Within ωB97M-V//ωB97X-D3(BJ), the gas-phase dissociative electron attachment e⁻ + V(vinyl)Cl3 → V(vinyl)Cl2 + Cl⁻ (remark: not checked against measurements; unsure, as CCSD(T) disagrees) is found to have a thermochemical threshold energy at 0 K of -0.57 eV. the homogeneous gas-phase silylation step Al(CH3)3 + SiH4 → Al(SiH3)(CH3)2 + CH4 was studied in ωB97M-V//ωB97X-D3(BJ), where its Eckart tunneling factor at the highest transition state (100 °C) equals 4.6, its Eckart tunneling factor at the highest transition state (200 °C) equals 2.3, its Eckart tunneling factor at the highest transition state (300 °C) equals 1.7 and its Eckart tunneling factor at the highest transition state (400 °C) equals 1.5. Ga_Ge in rutile germanium dioxide was studied in DD-RSH-CAM, where its distance from the Ga atom to its nearest neighbour, O (charge +1) equals 1.82 Å, its displacement of the Ga atom from the lattice site (charge +1) equals 0.31 Å, its distance from the Ga atom to its nearest neighbour, O (charge 0) equals 1.87 Å, its displacement of the Ga atom from the lattice site (charge 0) equals 0.12 Å, its distance from the Ga atom to its nearest neighbour, O (charge -1) equals 1.94 Å and its displacement of the Ga atom from the lattice site (charge -1) equals 0.00 Å. H_O in monoclinic hafnium oxide (threefold-coordinated O site, +1 charge state) was studied in r²SCAN, where its distance from H to Hf (the nearest Hf) equals 2.09 Å, its stretching force constant between H and Hf (the nearest Hf) equals 1.5 eV/Å², its distance from H to Hf (the 2nd nearest Hf) equals 2.16 Å, its stretching force constant between H and Hf (the 2nd nearest Hf) equals 0.1 eV/Å², its distance from H to Hf (the 3rd nearest Hf) equals 2.18 Å and its stretching force constant between H and Hf (the 3rd nearest Hf) equals 0.1 eV/Å². Interstitial Fe in 4H-SiC (space group P63mc) (net spin 0 μB at charge +2 and 1 μB at charge +1, in a metastable form at charge +1) was studied in HISS + one-dimensional multiphonon theory with HSE06 coupling (remark: a lower electronic state was found; such values missed their lab check badly, and real capture can be far faster), where its direct multiphonon capture cross-section at 300 K (hole capture at charge +1) equals 1.7e-21 cm². Within r2SCAN + dilute-defect thermodynamics, V_Ta in tantalum trialuminide (space group No. 139) (TiAl3 prototype, Pearson symbol tI8) (remark: this method missed its lab check on diffusion in compounds) is found to have an effective (Arrhenius) formation energy at 300 °C (stoichiometric crystal) of 1.41 eV, an effective (Arrhenius) formation energy at 300 °C (0.2 at.% excess Al) of 0.00 eV and an effective (Arrhenius) formation energy at 300 °C (0.2 at.% excess Ta) of 2.47 eV. Within r²SCAN, an O atom (bonded to 1 In and 3 Zn; 3.44 Å from the defect) at interstitial H (charge -1; as a hydroxyl; nearest metals Zn at 2.2 Å, Zn at 2.3 Å, Zn at 2.4 Å, Zn at 2.6 Å and In at 2.8 Å) in amorphous In-Zn-O with In:Zn = 1:3 (remark: not checked against measurements; a learned potential made the glass; it may ionize in a larger cell; metals trap two of the electrons, and in HSE06 such forms are almost never as stable as charge +1; without the cell's charged background, about 0.2 eV higher per unit of positive charge; with the core hole its sign may differ) is found to have an initial-state O 1s binding-energy shift (relative to its element's mean in the defect-free film) of -0.25 eV and an initial-state O 1s binding-energy shift (relative to the same atom without the defect) of -0.23 eV. *CH2CHC(O)CHCCC → *CH2CC(O)CHCCC + *H over Ir(211) was studied in harmonic transition-state theory on RPBE//rev-vdW-DF2 (remark: the barrier may be far too high, as the path may not begin at the reactant's lowest pose), where its log10 of the forward rate constant in s⁻¹ (200 °C) equals 8.7, its log10 of the forward rate constant in s⁻¹ (300 °C) equals 9.6, its log10 of the forward rate constant in s⁻¹ (400 °C) equals 10.2 and its log10 of the backward rate constant in s⁻¹ (300 °C, per site at unit coverages) equals 6.8.